First-principles data

| compound | symmetry | theory | result |
|---|---|---|---|
| orthorhombic LiMgRhO4 | Imma | r2SCAN | Li-site V_zz -0.02 ×10²¹ V/m²; η of the EFG at Li 0.18; magnitude of C_Q(Li) 0.020 MHz; highest ν_NQR(Li) 0.010 MHz; Mg-site V_zz -0.56 ×10²¹ V/m²; η of the EFG at Mg 0.27 |
| ScNi3Ge2 | P6/mmm | r2SCAN | Sc-site V_zz 0.39 ×10²¹ V/m²; η of the EFG at Sc 0.00; magnitude of C_Q(Sc) 2.09 MHz; highest ν_NQR(Sc) 0.447 MHz; Ni-site V_zz -1.60 ×10²¹ V/m²; η of the EFG at Ni 0.22 |
| rhombohedral NiPt2Ag | R-3m | r2SCAN | Ni-site V_zz -1.83 ×10²¹ V/m²; η of the EFG at Ni 0.00; magnitude of C_Q(Ni) 7.17 MHz; highest ν_NQR(Ni) 3.58 MHz; Ag-site V_zz -2.73 ×10²¹ V/m²; η of the EFG at Ag 0.00 |
| SrPt2In5 | Immm | r2SCAN | Sr-site V_zz 6.94 ×10²¹ V/m²; η of the EFG at Sr 0.31; magnitude of C_Q(Sr) 51.2 MHz; highest ν_NQR(Sr) 8.47 MHz |
| monoclinic LiCa2YSe4 | P2/m | r2SCAN | Li-site V_zz 0.021 ×10²¹ V/m²; η of the EFG at Li 0.26; magnitude of C_Q(Li) 0.020 MHz; highest ν_NQR(Li) 0.010 MHz; Y-site V_zz -3.94 ×10²¹ V/m²; η of the EFG at Y 0.14 |
| orthorhombic Mg2RuRhAs2 | Ibam | r2SCAN | Mg-site V_zz -1.38 ×10²¹ V/m²; η of the EFG at Mg 0.03; magnitude of C_Q(Mg) 6.63 MHz; highest ν_NQR(Mg) 1.99 MHz; Ru-site V_zz -3.34 ×10²¹ V/m²; η of the EFG at Ru 0.12 |
| hexagonal CaRh3Si2 | P6/mmm | r2SCAN | Ca-site V_zz 1.62 ×10²¹ V/m²; η of the EFG at Ca 0.00; magnitude of C_Q(Ca) 1.60 MHz; highest ν_NQR(Ca) 0.342 MHz; Rh-site V_zz 6.48 ×10²¹ V/m²; η of the EFG at Rh 0.12 |
| RhAl5 | I4/mcm | r2SCAN | Rh-site V_zz 2.36 ×10²¹ V/m²; η of the EFG at Rh 0.00 |
| cubic EuPd2 | Fd-3m | r2SCAN | Eu-site V_zz 0.00 ×10²¹ V/m²; Pd-site V_zz -12.1 ×10²¹ V/m²; η of the EFG at Pd 0.00; magnitude of C_Q(Pd) 193 MHz; highest ν_NQR(Pd) 58.0 MHz |
| orthorhombic BaPtAuAl5 | Imm2 | r2SCAN | Ba-site V_zz 12.5 ×10²¹ V/m²; η of the EFG at Ba 0.22; magnitude of C_Q(Ba) 71.6 MHz; highest ν_NQR(Ba) 36.1 MHz |
| orthorhombic CsK2CdCl5 | Immm | r2SCAN+rVV10 | Cs-site V_zz 4.77 ×10²¹ V/m²; η of the EFG at Cs 0.44; magnitude of C_Q(Cs) 0.396 MHz; highest ν_NQR(Cs) 0.083 MHz; K-site V_zz -1.27 ×10²¹ V/m²; η of the EFG at K 0.28 |
| YInCl4 | C2/c | r2SCAN+rVV10 | Y-site V_zz -5.62 ×10²¹ V/m²; η of the EFG at Y 0.14; In-site V_zz -4.25 ×10²¹ V/m²; η of the EFG at In 0.42; magnitude of C_Q(In) 79.3 MHz; highest ν_NQR(In) 13.0 MHz |